First-principles data

F-terminated α-Al2O3(0001) (10.2 F/nm²), ligand transfer F* + HCl → Cl* + HF, which hands Cl to a top Al atom (originally bonded to 2 O and 2 F), 1.37 nm² surface cell by ωB97M-V//r2SCAN+rVV10 (remark: r2SCAN+rVV10 missed its lab check on barriers; a more strongly bound state lies off this path; no saddle was found; the starting site has a lower form) -> overall activation energy with desorption included, taken as the largest climb from any state to a later one 0.54 eV
adsorbed Au6 cluster on an α-cristobalite SiO2(101) slab with areal densities of 2.4 nm⁻² for OSi(CH3)3 and 2.4 nm⁻² for OH, putative global minimum, unreacted with the surface by r2SCAN+rVV10 (remark: this method missed its lab check; may include a change of the surface itself; an atom lies within the surface; includes the cost of raising sunken adatoms to the surface) -> energy per atom to break the cluster up completely into isolated adatoms on the surface 1.76 eV, energy required to detach a single atom from the cluster onto the bare surface as an isolated adatom 2.94 eV
bare Ir(111) surface, Ti atom (in C6H18N3Ti; bonded to 3 N, and to 3 Ir of the surface) of the adsorbed product of the step Ti(NMe2)4 → Ti(NMe2)3* + NMe2*, 0.98 nm⁻² coverage by PBEsol ΔSCF on r2SCAN+rVV10 geometries (remark: not checked against measurements; the product may have lower forms; less sure for a transition metal in a compound) -> core-level Ti 2p3/2 binding-energy shift (relative to Ti bonded to 4 N in gaseous Ti(NMe2)4, after adding the adsorbate-free surface's work function) 0.04 eV
decomposition of adsorbed SiIOCH3 to adsorbed SiOCH3 and adsorbed I on silicon-terminated HfSi(210) (indexed with b < c < a) by harmonic transition-state theory on optB88-vdW//rev-vdW-DF2 (remark: the same calculation in rev-vdW-DF2 missed its lab check on barriers) -> log10(kf/s⁻¹) at 200 °C 12.1, log10(kf/s⁻¹) at 300 °C 12.2, log10(kf/s⁻¹) at 400 °C 12.3, log10 of the reverse rate constant in s⁻¹ at 300 °C, per site at unit coverages 11.6
amorphous indium gallium zinc oxide with an atomic ratio of In:Ga:Zn = 2:1:3, O atom (bonded to 3 In and 1 Ga; 2.84 Å from the defect) at an O vacancy holding two H (charge 0; as two H on metals; the missing O was bonded to 1 Ga and 3 Zn; nearest metals Zn at 1.9 Å, Zn at 2.0 Å, Zn at 2.5 Å, Ga at 3.2 Å and Zn at 3.3 Å) by LAK on r2SCAN geometries (remark: such values missed their lab check; a learned potential made the glass; the sign means little, as η is near 1) -> ¹⁷O QCC (C_Q) -3.09 MHz
hydroxylated (010) face of beta-Ga2O3 bearing 5.8 terminal and 5.8 bridging OH groups per square nanometer, Si atom (in Cl5Si2; bonded to 2 Cl and Si, and to 2 O of the surface) of the adsorbed product of the step O-H* + Si2Cl6 → O-Si(SiCl3)Cl2* + HCl (SiCl3 = trichlorosilyl), 0.73 nm⁻² coverage by r2SCAN ΔSCF on r2SCAN+rVV10 geometries (remark: not checked against measurements; the product may have lower forms) -> chemical shift ΔEb of the silicon 2p3/2 binding energy relative to silicon bonded to 3 chlorine atoms and to silicon in Si2Cl6 vapour -1.84 eV, Si 2p3/2 chemical shift in the initial-state approximation, referenced to silicon bonded to 3 Cl and one Si in the free Si2Cl6 molecule -0.94 eV, Si 2p3/2 final-state shift vs. Si with 3 Cl and one Si as nearest neighbors in Si2Cl6 vapor -0.90 eV
SiH3 adsorbed at 3.4 acac nm⁻² precoverage on the Si-terminated CoSi2(111) surface, 1.49 nm² cell, acac: acetylacetonate by rev-vdW-DF2 (remark: the surface itself rearranges; the layer rearranges into a higher form than its reference, and a lower one may exist; the layer has a lower arrangement that the search missed) -> adsorbate net charge from Bader charge analysis -0.27 e, adsorbate-induced work function change -0.22 eV, highest adsorbate normal-mode frequency (harmonic approximation) 2164 cm-1
DB_As (back bonds to 2 Ga + 1 Al) near the Al2O3/GaAs interface on the As-terminated (001) face of GaAs, 1.0 Å into the GaAs from interface 2, the lower As-terminated (001) face of GaAs against Al2O3, total charge 0, reaction: As-H → bare As + H on a nearby anion by r2SCAN + transition-state theory with a kT/h prefactor (remark: one path at one site in one model; not checked against measurements) -> common logarithm of the forward rate coefficient in s⁻¹, with zero-point correction, at 125 °C -9.4, common logarithm of the forward rate coefficient in s⁻¹, with zero-point correction, at 400 °C 0.0, common logarithm of the zero-point-corrected back-reaction rate in s⁻¹ at 125 °C 9.0, common logarithm of the zero-point-corrected back-reaction rate in s⁻¹ at 400 °C 10.8
(001)-(2×1) surface of Si with a Ge surface layer one atom thick, clean away from the reaction site, reaction In(CH3)2* → InCH3* + CH3* (decomposition of an adsorbed fragment; the group's CH3 moves to a surface Ge atom that is three or more bonds from its site, and its In atom bonds to a surface Ge atom that is two bonds from its site) at the two atoms of one dimer (Ge-In(CH3)2 and Ge-CH3), 2.36 nm² surface cell by RPBE//r2SCAN+rVV10 (remark: not checked against measurements) -> reaction energy for forming the product at the most favorable site found -1.01 eV
Si(001) with an overlayer of Al2O3, O atom (bonded to 3 Al at 1.87 to 1.90 Å; 5.0 Å from the defect's centre; 4.5 Å into the amorphous Al2O3 from the other interface) at an O vacancy (charge +2; 6.7 Å into the amorphous Al2O3 from the interface) in a stack by PBEsol ΔSCF on HSE06 geometries (remark: atoms' shifts narrowly missed their lab check; one small model of the interface; includes a wider rearrangement of the stack; atoms move off their sites; a final state kept from drawing electrons into an empty level) -> O 1s binding energy shift relative to the average inside the defect-free amorphous Al2O3 0.72 eV, initial-state term of the O 1s XPS chemical shift, measured from the mean peak position within the amorphous Al2O3 layer of the model without the defect 1.00 eV, O 1s final-state shift, referenced to the mean peak position in the interior of the pristine amorphous Al2O3 -0.28 eV
cubic In2O3, zinc–fluorine complex (ZnIn–FO), charge +1, spin 1/2, on the In site with 6 O at a mean 2.19 Å, about C1 symmetry, nucleus: Zn with 5 O at 2.04 to 2.12 Å, part of the defect, 2.06 Å from the atom with the most spin by HSE06 -> ⁶⁷Zn quadrupolar coupling constant CQ 16.7 MHz, asymmetry parameter of the electric-field-gradient (EFG) tensor 0.28, net unpaired spin inside the atomic Voronoi polyhedron 0.014 electrons, integrated s spin density inside the atomic PAW sphere -0.014 electrons, site-projected net spin of p character (PAW sphere) -0.009 electrons, atomic d spin population ρd (PAW sphere) 0.040 electrons
aqueous species Y(SO4)2(H2O)7⁻, capped square antiprismatic, singlet, ligand bound by 2 sulfuryl O; ligand, in any protonation state: sulfate by B3LYP-D4/C-PCM with no outer waters -> highest harmonic vibrational frequency 3818 cm-1